DFT results

Calculations on a Ga atom (bonded to 5 O; 3.93 Å from the defect) at an O vacancy holding two H (charge 0; as two H on metals; the missing O was bonded to 1 In and 2 Ga; nearest metals Ga at 1.6 Å, Ga at 2.1 Å, In at 2.4 Å, Ga at 3.2 Å and Ga at 3.6 Å) in amorphous InGaO_x (In/Ga = 1/5) with DFT-r2SCAN (remark: not checked against measurements; a learned potential made the glass; with the core hole its sign may differ) yield a Ga 1s binding energy shift without final-state effects, relative to the Ga average in the defect-free film of -0.42 eV and a change in the atom's initial-state Ga 1s binding energy on introducing the defect of 0.03 eV.
With DFT-r2SCAN, we obtain for a Ga atom (bonded to 5 O; 3.53 Å from the defect) at an O vacancy with one H 2.9 Å away (charge -1; as H on metal; the missing O was bonded to 1 In and 2 Ga; the metals nearest to the vacant site are Ga at 1.4 Å, Ga at 1.6 Å, In at 2.2 Å, Ga at 2.8 Å and Ga at 3.5 Å) in amorphous In-Ga-Zn oxide (In:Ga:Zn = 2:3:1) (remark: not checked against measurements; a learned potential made the glass; metals trap two of the electrons, and in HSE06 such forms are almost never as stable as charge +1; without the cell's charged background, about 0.2 eV higher per unit of positive charge; with the core hole its sign may differ) a Ga 1s binding energy shift without final-state effects, relative to the Ga average in the defect-free film of 0.02 eV and a change in the atom's initial-state Ga 1s binding energy on introducing the defect of -0.10 eV.
Calculations on a Ga atom (bonded to 4 O; 4.00 Å from the defect) at an O vacancy (charge 0; the missing O was bonded to 3 Ga; nearest metals Ga at 1.5 Å, Ga at 1.6 Å, Ga at 2.1 Å, Ga at 3.2 Å and Ga at 3.4 Å) in Ga2O3 (amorphous) with DFT-r2SCAN (remark: not checked against measurements; a learned potential made the glass; with the core hole its sign may differ) yield a Ga 1s binding energy shift without final-state effects, relative to the Ga average in the defect-free film of -0.23 eV and a change in the atom's initial-state Ga 1s binding energy on introducing the defect of -0.06 eV.
Calculations on a Ga atom (bonded to 4 O; 3.50 Å from the defect) at an O vacancy holding two H (charge 0; as two H on metals; the missing O was bonded to 2 Ga and 1 Zn; nearest metals Ga at 1.8 Å, Ga at 2.4 Å, Zn at 2.6 Å, Ga at 3.0 Å and Ga at 3.6 Å) in amorphous In-Ga-Zn-O (In:Ga:Zn = 1:4:1) with DFT-r2SCAN (remark: not checked against measurements; a learned potential made the glass; includes a lasting rearrangement of the glass; with the core hole its sign may differ) yield a Ga 1s binding energy shift without final-state effects, relative to the Ga average in the defect-free film of -0.23 eV and a change in the atom's initial-state Ga 1s binding energy on introducing the defect of 0.09 eV.
Calculations on a Ga atom (bonded to 5 O; to 4 O without the defect; 3.39 Å from the defect) at an O vacancy holding one H (charge +1; as H on metal; the missing O was bonded to 2 Ga and 1 Zn; nearest metals Ga at 1.7 Å, Zn at 2.0 Å, Ga at 2.9 Å, Zn at 3.1 Å and Ga at 3.4 Å) in amorphous GaZnO_x (Ga/Zn = 1/5) with DFT-r2SCAN (remark: not checked against measurements; a learned potential made the glass; without the cell's charged background, about 0.2 eV higher per unit of positive charge; with the core hole its sign may differ) yield a Ga 1s binding energy shift without final-state effects, relative to the Ga average in the defect-free film of 0.23 eV and a change in the atom's initial-state Ga 1s binding energy on introducing the defect of 0.20 eV.
With DFT-r2SCAN, we obtain for a Ga atom (bonded to 4 O; 2.69 Å from the defect) at interstitial H (charge +1; as a hydroxyl; nearest metals Ga at 2.3 Å, Ga at 2.6 Å, Ga at 2.7 Å, Ga at 3.1 Å and Ga at 3.3 Å) in amorphous GaZnO_x (Ga/Zn = 2/1) (remark: not checked against measurements; a learned potential made the glass; includes a lasting rearrangement of the glass; without the cell's charged background, about 0.2 eV higher per unit of positive charge; with the core hole its sign may differ) a Ga 1s binding energy shift without final-state effects, relative to the Ga average in the defect-free film of -0.42 eV and a change in the atom's initial-state Ga 1s binding energy on introducing the defect of 0.08 eV.
With DFT-r2SCAN, we obtain for a Ga atom (with a share of the trapped electrons; neighbours O at 1.87, 1.91 and 1.93 Å; nearest metal In at 2.93 Å; 1.49 Å from the defect) at an O vacancy (charge 0; the missing O was bonded to 1 In and 2 Ga; nearest metals Ga at 1.5 Å, In at 2.1 Å, Ga at 2.1 Å, In at 3.0 Å and In at 3.5 Å) in amorphous In-Ga oxide (In:Ga = 2:1) (remark: not checked against measurements; a learned potential made the glass; with the core hole its sign may differ) a Ga 1s binding energy shift without final-state effects, relative to the Ga average in the defect-free film of 0.10 eV and a change in the atom's initial-state Ga 1s binding energy on introducing the defect of 0.30 eV.
With DFT-r2SCAN, we obtain for a Ga atom (bonded to 4 O; 3.55 Å from the defect) at an O vacancy with one H 2.6 Å away (charge -1; as H on metal; the missing O was bonded to 2 In and 2 Zn; the metals nearest to the vacant site are In at 1.6 Å, In at 1.9 Å, Zn at 2.6 Å, Zn at 2.7 Å and Zn at 2.9 Å) in amorphous In-Ga-Zn-O (In:Ga:Zn = 5:1:6) (remark: not checked against measurements; a learned potential made the glass; it may ionize in a larger cell; metals trap two of the electrons, and in HSE06 such forms are almost never as stable as charge +1; without the cell's charged background, about 0.2 eV higher per unit of positive charge; with the core hole its sign may differ) a Ga 1s binding energy shift without final-state effects, relative to the Ga average in the defect-free film of -0.71 eV and a change in the atom's initial-state Ga 1s binding energy on introducing the defect of -0.07 eV.
With DFT-r2SCAN, we obtain for a Ga atom (bonded to 4 O; 3.93 Å from the defect) at an O vacancy (charge 0; the missing O was bonded to 3 In and 1 Ga; nearest metals Ga at 1.6 Å, In at 2.1 Å, In at 2.6 Å, In at 2.6 Å and Ga at 3.6 Å) in amorphous In-Ga oxide (In:Ga = 1:1) (remark: not checked against measurements; a learned potential made the glass; with the core hole its sign may differ) a Ga 1s binding energy shift without final-state effects, relative to the Ga average in the defect-free film of 0.10 eV and a change in the atom's initial-state Ga 1s binding energy on introducing the defect of 0.10 eV.
With DFT-r2SCAN, we obtain for a Ga atom (bonded to 4 O; 3.63 Å from the defect) at interstitial H (charge +1; as a hydroxyl; nearest metals Zn at 2.4 Å, In at 2.5 Å, Zn at 2.5 Å, In at 2.6 Å and Zn at 2.7 Å) in amorphous In-Ga-Zn-O (In:Ga:Zn = 1:1:4) (remark: not checked against measurements; a learned potential made the glass; includes a lasting rearrangement of the glass; without the cell's charged background, about 0.2 eV higher per unit of positive charge; with the core hole its sign may differ) a Ga 1s binding energy shift without final-state effects, relative to the Ga average in the defect-free film of -0.19 eV and a change in the atom's initial-state Ga 1s binding energy on introducing the defect of -0.14 eV.
With DFT-r2SCAN, we obtain for a Ga atom (bonded to 4 O; 3.25 Å from the defect) at an O vacancy holding one H (charge +1; as H on metal; the missing O was bonded to 2 In and 2 Zn; nearest metals Zn at 1.7 Å, In at 2.2 Å, In at 2.5 Å, Zn at 2.7 Å and Ga at 3.2 Å) in amorphous In-Ga-Zn oxide (In:Ga:Zn = 1:1:2) (remark: not checked against measurements; a learned potential made the glass; without the cell's charged background, about 0.2 eV higher per unit of positive charge; with the core hole its sign may differ) a Ga 1s binding energy shift without final-state effects, relative to the Ga average in the defect-free film of 0.12 eV and a change in the atom's initial-state Ga 1s binding energy on introducing the defect of 0.20 eV.
With DFT-r2SCAN, we obtain for a Ga atom (neighbours O at 1.90, 1.98, 1.99, 2.00 and 2.00 Å; nearest metal Ga at 3.22 Å) in amorphous In-Ga oxide (In:Ga = 1:2) (defect-free, quenched sample 3) (remark: not checked against measurements; a learned potential made the glass) a Ga 1s binding energy shift without final-state effects, relative to the Ga average in the defect-free film of 0.34 eV.
With DFT-r2SCAN, we obtain for a Ga atom (bonded to 5 O; 3.61 Å from the defect) at an O vacancy (charge +2; the missing O was bonded to 3 In; nearest metals In at 2.4 Å, In at 2.6 Å, In at 2.8 Å, In at 2.8 Å and Ga at 2.9 Å) in amorphous InGaO_x (In/Ga = 3/1) (remark: not checked against measurements; a learned potential made the glass; without the cell's charged background, about 0.2 eV higher per unit of positive charge; with the core hole its sign may differ) a Ga 1s binding energy shift without final-state effects, relative to the Ga average in the defect-free film of 0.09 eV and a change in the atom's initial-state Ga 1s binding energy on introducing the defect of 0.02 eV.
Calculations on a Ga atom (bonded to 5 O; 2.38 Å from the defect) at interstitial H (charge +1; as a hydroxyl; nearest metals Ga at 2.4 Å, Zn at 2.6 Å, Zn at 2.6 Å, Ga at 2.8 Å and Zn at 3.1 Å) in amorphous In-Ga-Zn-O (In:Ga:Zn = 1:3:6) with DFT-r2SCAN (remark: not checked against measurements; a learned potential made the glass; without the cell's charged background, about 0.2 eV higher per unit of positive charge; with the core hole its sign may differ) yield a Ga 1s binding energy shift without final-state effects, relative to the Ga average in the defect-free film of 0.30 eV and a change in the atom's initial-state Ga 1s binding energy on introducing the defect of 0.16 eV.
With DFT-r2SCAN, we obtain for a Ga atom (bonded to 4 O; 3.97 Å from the defect) at interstitial H (charge -1; as a hydroxyl; nearest metals Zn at 2.3 Å, Zn at 2.5 Å, Zn at 2.6 Å, Zn at 2.6 Å and Ga at 2.8 Å) in amorphous GaZnO_x (Ga/Zn = 1/1) (remark: not checked against measurements; a learned potential made the glass; metals trap two of the electrons; without the cell's charged background, about 0.2 eV higher per unit of positive charge; with the core hole its sign may differ) a Ga 1s binding energy shift without final-state effects, relative to the Ga average in the defect-free film of -0.31 eV and a change in the atom's initial-state Ga 1s binding energy on introducing the defect of 0.03 eV.
With DFT-r2SCAN, we obtain for a Ga atom (bonded to 4 O; 2.77 Å from the defect) at interstitial H (charge -1; as H on metal; nearest metals Ga at 1.7 Å, Ga at 1.8 Å, Ga at 2.8 Å, Ga at 3.0 Å and Ga at 3.6 Å) in amorphous GaZnO_x (Ga/Zn = 5/1) (remark: not checked against measurements; a learned potential made the glass; usually not the lowest form at this charge; includes a lasting rearrangement of the glass; without the cell's charged background, about 0.2 eV higher per unit of positive charge; with the core hole its sign may differ) a Ga 1s binding energy shift without final-state effects, relative to the Ga average in the defect-free film of 0.11 eV and a change in the atom's initial-state Ga 1s binding energy on introducing the defect of -0.10 eV.
With DFT-r2SCAN, we obtain for a Ga atom (bonded to 4 O; to 5 O without the defect; 3.56 Å from the defect) at an O vacancy (charge +2; the missing O was bonded to 1 Ga and 2 Zn; nearest metals Zn at 1.8 Å, Ga at 1.9 Å, Zn at 2.2 Å, Ga at 3.1 Å and Zn at 3.4 Å) in amorphous Ga-Zn oxide (Ga:Zn = 1:2) (remark: not checked against measurements; a learned potential made the glass; includes a lasting rearrangement of the glass; without the cell's charged background, about 0.2 eV higher per unit of positive charge; with the core hole its sign may differ) a Ga 1s binding energy shift without final-state effects, relative to the Ga average in the defect-free film of 0.30 eV and a change in the atom's initial-state Ga 1s binding energy on introducing the defect of 0.25 eV.
Calculations on a Ga atom (bonded to 4 O; 3.21 Å from the defect) at an O vacancy with one H 3.6 Å away (charge -1; as H on metal; the missing O was bonded to 2 In and 1 Ga; the metals nearest to the vacant site are Zn at 1.5 Å, In at 1.9 Å, Zn at 2.1 Å, Zn at 2.6 Å and Ga at 3.0 Å) in a-InGaZnO4 cooled at a rate of 270 × 10¹² K/s with DFT-r2SCAN (remark: not checked against measurements; a learned potential made the glass; metals trap two of the electrons, and in HSE06 such forms are almost never as stable as charge +1; includes a lasting rearrangement of the glass; without the cell's charged background, about 0.2 eV higher per unit of positive charge; with the core hole its sign may differ) yield a Ga 1s binding energy shift without final-state effects, relative to the Ga average in the defect-free film of 0.10 eV and a change in the atom's initial-state Ga 1s binding energy on introducing the defect of -0.01 eV.
With DFT-r2SCAN, we obtain for a Ga atom (bonded to 5 O; to 4 O without the defect; 3.49 Å from the defect) at an O vacancy (charge +2; the missing O was bonded to 2 Ga and 1 Zn; nearest metals Ga at 1.9 Å, Zn at 2.6 Å, Ga at 2.6 Å, Ga at 3.3 Å and Zn at 3.4 Å) in amorphous In-Ga-Zn-O (In:Ga:Zn = 1:3:2) (remark: not checked against measurements; a learned potential made the glass; without the cell's charged background, about 0.2 eV higher per unit of positive charge; with the core hole its sign may differ) a Ga 1s binding energy shift without final-state effects, relative to the Ga average in the defect-free film of -0.09 eV and a change in the atom's initial-state Ga 1s binding energy on introducing the defect of -0.17 eV.
With DFT-r2SCAN, we obtain for a Ga atom (bonded to 4 O; 3.88 Å from the defect) at an O vacancy (charge +2; the missing O was bonded to 2 In and 2 Zn; nearest metals In at 2.4 Å, In at 2.4 Å, Zn at 2.6 Å, Zn at 3.4 Å and Zn at 3.5 Å) in amorphous In-Ga-Zn-O (In:Ga:Zn = 2:1:3) (remark: not checked against measurements; a learned potential made the glass; without the cell's charged background, about 0.2 eV higher per unit of positive charge; with the core hole its sign may differ) a Ga 1s binding energy shift without final-state effects, relative to the Ga average in the defect-free film of 0.47 eV and a change in the atom's initial-state Ga 1s binding energy on introducing the defect of 0.25 eV.
Calculations on a Ga atom (with a share of the trapped electrons; neighbours O at 1.86, 1.90 and 1.92 Å; nearest metal In at 2.66 Å; 1.82 Å from the defect) at an O vacancy (charge 0; the missing O was bonded to 2 In and 1 Ga; nearest metals In at 1.4 Å, Ga at 1.8 Å, In at 2.9 Å, In at 3.3 Å and Zn at 3.5 Å) in amorphous In-Ga-Zn oxide (In:Ga:Zn = 3:1:1) with DFT-r2SCAN (remark: not checked against measurements; a learned potential made the glass; includes a lasting rearrangement of the glass; with the core hole its sign may differ) yield a Ga 1s binding energy shift without final-state effects, relative to the Ga average in the defect-free film of 0.48 eV and a change in the atom's initial-state Ga 1s binding energy on introducing the defect of 0.30 eV.
With DFT-r2SCAN, we obtain for a Ga atom (bonded to 4 O; 3.39 Å from the defect) at interstitial H (charge -1; as a hydroxyl; nearest metals Zn at 2.4 Å, In at 2.7 Å, In at 2.8 Å, In at 2.8 Å and Ga at 3.4 Å) in amorphous In-Ga-Zn-O (In:Ga:Zn = 4:2:3) (remark: not checked against measurements; a learned potential made the glass; it may ionize in a larger cell; metals trap two of the electrons, and in HSE06 such forms are almost never as stable as charge +1; includes a lasting rearrangement of the glass; without the cell's charged background, about 0.2 eV higher per unit of positive charge; with the core hole its sign may differ) a Ga 1s binding energy shift without final-state effects, relative to the Ga average in the defect-free film of 0.19 eV and a change in the atom's initial-state Ga 1s binding energy on introducing the defect of 0.02 eV.
With DFT-r2SCAN, we obtain for a Ga atom (bonded to 4 O; 3.36 Å from the defect) at interstitial H (charge -1; as a hydroxyl; nearest metals In at 2.6 Å, In at 2.6 Å, Ga at 2.7 Å, In at 2.7 Å and Ga at 3.0 Å) in amorphous In-Ga-Zn-O (In:Ga:Zn = 3:2:1) (remark: not checked against measurements; a learned potential made the glass; it may ionize in a larger cell; metals trap two of the electrons, and in HSE06 such forms are almost never as stable as charge +1; without the cell's charged background, about 0.2 eV higher per unit of positive charge; with the core hole its sign may differ) a Ga 1s binding energy shift without final-state effects, relative to the Ga average in the defect-free film of -0.03 eV and a change in the atom's initial-state Ga 1s binding energy on introducing the defect of 0.06 eV.